We ran GGA-PBEsol on wurtzite-stannite Ag2HgSnSe4 (ε = +3% along [010], all other strain components zero) and found that its energy difference ΔE with respect to the unstrained lattice is 5.004 meV/atom and its axial stress under uniaxial loading (tensile positive) is 1.975 GPa.
When Ba2Pd6GaAs (R-3m) (under uniaxial strain of -1.5% in the [0001] direction) is calculated with MACE-MPA-0 (machine-learned potential), the energy difference ΔE with respect to the unstrained lattice is 0.658 meV/atom and the axial stress under uniaxial loading (tensile positive) is -0.628 GPa.